Within r2SCAN+rVV10, Sc_Al at the 180° (112̄0) domain wall in wurtzite AlN (the armchair inversion boundary, charge 0, one defect per 107 Å² of wall) is found to have a minimum Sc bond length at the lowest-energy domain-wall site of 2.01 Å, a q_Bader(Sc) at the most stable domain-wall site of 1.88 e, a shortest Sc bond length in the preferred domain of 2.04 Å and an AIM charge of Sc (Bader partitioning) in the domain of lowest energy of 1.88 e.